We ran MACE-MPA-0 (machine-learned potential) on HfTiOS (space group R3m) and found that its elastic constant C44 is 71.83 GPa, its Poisson's ratio (Hill average) is 0.308, its longitudinal speed of sound in a polycrystal is 5.476 km/s, its transverse speed of sound in a polycrystal is 2.884 km/s and its elastic Debye temperature is 404.8 K.

When HfPt5Al (space group P4/mmm) is calculated with SevenNet-0 (machine-learned potential), the elastic constant C44 is 57.20 GPa, the Poisson's ratio (Hill average) is 0.386, the longitudinal speed of sound in a polycrystal is 3.950 km/s, the transverse speed of sound in a polycrystal is 1.702 km/s and the elastic Debye temperature is 223.9 K.

We ran SevenNet-l3i5 (machine-learned potential) on KLiZnTe2 (space group P3m1) and found that its elastic constant C44 is 9.53 GPa, its Poisson's ratio (Hill average) is 0.299, its longitudinal speed of sound in a polycrystal is 3.043 km/s, its transverse speed of sound in a polycrystal is 1.628 km/s and its elastic Debye temperature is 173.5 K.

We ran PET-MAD-S 1.6 (machine-learned potential) on Cd3Hg2S4Te (space group R3m) and found that its elastic constant C44 is 12.51 GPa, its Poisson's ratio (Hill average) is 0.376, its longitudinal speed of sound in a polycrystal is 3.460 km/s, its transverse speed of sound in a polycrystal is 1.544 km/s and its elastic Debye temperature is 172.1 K.

We ran PET-OMAD-S (machine-learned potential) on MgSnBi2 (space group I-42d) and found that its elastic constant C44 is 16.26 GPa, its Poisson's ratio (Hill average) is 0.336, its longitudinal speed of sound in a polycrystal is 2.844 km/s, its transverse speed of sound in a polycrystal is 1.415 km/s and its elastic Debye temperature is 141.4 K.

When W2MoSiC4 (space group P3m1) is calculated with PET-OMat-S (machine-learned potential), the elastic constant C44 is 55.16 GPa, the Poisson's ratio (Hill average) is 0.365, the longitudinal speed of sound in a polycrystal is 5.807 km/s, the transverse speed of sound in a polycrystal is 2.677 km/s and the elastic Debye temperature is 389.4 K.

We ran PET-OMat-S (machine-learned potential) on RbNaMg2As2 (space group P4mm) and found that its elastic constant C44 is 9.16 GPa, its Poisson's ratio (Hill average) is 0.215, its longitudinal speed of sound in a polycrystal is 3.254 km/s, its transverse speed of sound in a polycrystal is 1.960 km/s and its elastic Debye temperature is 213.2 K.

When Ta2W3V4 (space group P-3m1) is calculated with MACE-MPA-0 (machine-learned potential), the elastic constant C44 is 86.82 GPa, the Poisson's ratio (Hill average) is 0.387, the longitudinal speed of sound in a polycrystal is 5.093 km/s, the transverse speed of sound in a polycrystal is 2.185 km/s and the elastic Debye temperature is 295.5 K.

We ran MACE-MPA-0 (machine-learned potential) on K2NaRhH6 (space group P-3m1) and found that its elastic constant C44 is 3.19 GPa, its Poisson's ratio (Hill average) is 0.267, its longitudinal speed of sound in a polycrystal is 3.359 km/s, its transverse speed of sound in a polycrystal is 1.893 km/s and its elastic Debye temperature is 246.0 K.

When SrCa2LaRh (space group P4/mmm) is calculated with PET-OMat-S (machine-learned potential), the elastic constant C44 is 18.25 GPa, the Poisson's ratio (Hill average) is 0.248, the longitudinal speed of sound in a polycrystal is 3.719 km/s, the transverse speed of sound in a polycrystal is 2.152 km/s and the elastic Debye temperature is 213.3 K.

When VNi6Sn (space group P4/mmm) is calculated with PET-OMat-S (machine-learned potential), the elastic constant C44 is 96.72 GPa, the Poisson's ratio (Hill average) is 0.307, the longitudinal speed of sound in a polycrystal is 5.648 km/s, the transverse speed of sound in a polycrystal is 2.983 km/s and the elastic Debye temperature is 433.0 K.

We ran PET-OMAD-S (machine-learned potential) on BeCdGe2As4 (space group I-4) and found that its elastic constant C44 is 44.03 GPa, its Poisson's ratio (Hill average) is 0.275, its longitudinal speed of sound in a polycrystal is 4.538 km/s, its transverse speed of sound in a polycrystal is 2.529 km/s and its elastic Debye temperature is 298.3 K.

When Mg2YSnN (space group P4/mmm) is calculated with PET-OMat-S (machine-learned potential), the elastic constant C44 is 60.32 GPa, the Poisson's ratio (Hill average) is 0.209, the longitudinal speed of sound in a polycrystal is 5.776 km/s, the transverse speed of sound in a polycrystal is 3.505 km/s and the elastic Debye temperature is 433.8 K.

When Ag3Pt (space group I4/mmm) is calculated with PET-MAD-S 1.6 (machine-learned potential), the elastic constant C44 is 51.64 GPa, the Poisson's ratio (Hill average) is 0.364, the longitudinal speed of sound in a polycrystal is 3.502 km/s, the transverse speed of sound in a polycrystal is 1.618 km/s and the elastic Debye temperature is 212.3 K.

When Ta2SiC (space group P63/mmc) is calculated with MACE-MPA-0 (machine-learned potential), the elastic constant C44 is 164.3 GPa, the Poisson's ratio (Hill average) is 0.283, the longitudinal speed of sound in a polycrystal is 5.726 km/s, the transverse speed of sound in a polycrystal is 3.149 km/s and the elastic Debye temperature is 437.0 K.

When Ba2SrO3 (space group P-3m1) is calculated with rigid-ion Morse (force field), the elastic constant C44 is 49.24 GPa, the Poisson's ratio (Hill average) is 0.279, the longitudinal speed of sound in a polycrystal is 4.259 km/s, the transverse speed of sound in a polycrystal is 2.357 km/s and the elastic Debye temperature is 290.7 K.

We ran EAM (force field) on Ti3Co2Cu (space group P4/mmm) and found that its elastic constant C44 is 87.37 GPa, its Poisson's ratio (Hill average) is 0.382, its longitudinal speed of sound in a polycrystal is 5.138 km/s, its transverse speed of sound in a polycrystal is 2.247 km/s and its elastic Debye temperature is 310.8 K.

When SrMgSi (space group P42/mmc) is calculated with SevenNet-0 (machine-learned potential), the elastic constant C44 is 4.49 GPa and the Poisson's ratio (Hill average) is 0.367.

When Cd4MgSeTe4 (space group I-4m2) is calculated with PET-OMAD-S (machine-learned potential), the elastic constant C44 is 17.47 GPa, the Poisson's ratio (Hill average) is 0.359, the longitudinal speed of sound in a polycrystal is 3.255 km/s, the transverse speed of sound in a polycrystal is 1.527 km/s and the elastic Debye temperature is 159.9 K.

We ran Stillinger-Weber (force field) on Cd4Zn3Te7 (space group R3m) and found that its elastic constant C44 is 16.80 GPa, its Poisson's ratio (Hill average) is 0.314, its longitudinal speed of sound in a polycrystal is 3.590 km/s, its transverse speed of sound in a polycrystal is 1.871 km/s and its elastic Debye temperature is 197.6 K.

We ran PET-OMAD-S (machine-learned potential) on Zr3V2Zn (space group P4/mmm) (remark: not the ground state) and found that its elastic constant C44 is 31.72 GPa, its Poisson's ratio (Hill average) is 0.412, its longitudinal speed of sound in a polycrystal is 4.439 km/s, its transverse speed of sound in a polycrystal is 1.718 km/s and its elastic Debye temperature is 222.7 K.

We ran PET-OMAD-S+D3(BJ) (machine-learned potential) on Cu2GaBS4 (space group I-4) and found that its elastic constant C44 is 62.15 GPa, its Poisson's ratio (Hill average) is 0.314, its longitudinal speed of sound in a polycrystal is 6.131 km/s, its transverse speed of sound in a polycrystal is 3.194 km/s and its elastic Debye temperature is 426.9 K.

When La2GaAl2Ge (space group P-6m2) is calculated with SevenNet-0 (machine-learned potential), the elastic constant C44 is 22.96 GPa, the Poisson's ratio (Hill average) is 0.350, the longitudinal speed of sound in a polycrystal is 4.142 km/s, the transverse speed of sound in a polycrystal is 1.988 km/s and the elastic Debye temperature is 230.1 K.

When HgMg4Se2Te3 (space group R3m) is calculated with SevenNet-0 (machine-learned potential), the elastic constant C44 is 11.94 GPa, the Poisson's ratio (Hill average) is 0.346, the longitudinal speed of sound in a polycrystal is 3.630 km/s, the transverse speed of sound in a polycrystal is 1.762 km/s and the elastic Debye temperature is 186.0 K.